First-principles data

crystal, method, specific interfacial energy [J m⁻²]
Sc5Sn3/CdZnTe2(001) interface, DFT-r2SCAN, -0.28
Mo2B on Si(111), DFT-r2SCAN, 1.10
Zn/CdSe(10-10) interface, DFT-r2SCAN, 0.29
Zr2Ni on Si(001), DFT-r2SCAN, -0.94